First-principles data

| compound | case | theory | remark | Ir 4f7/2 binding energy (referenced to the Fermi level, calibrated to one measured line) [eV] | Ir 4f7/2 chemical shift referenced to the substrate's own Ir 4f7/2 line [eV] |
|---|---|---|---|---|---|
| pristine Ir(111) | surface Ir atom (bonded to 9 Ir, and to C of the adsorbate; 0.1 Å above the adsorbate-free surface's top heavy atom; one of 2 alike) beside intact adsorbed CoCp2, coverage 0.98 per nm² | RPBE ΔSCF on r²SCAN+rVV10 geometries | its lab check passed, but had no case like this; partly dissociated, with a bond stretched by over 18%; may be in another magnetic state | 60.45 | -0.36 |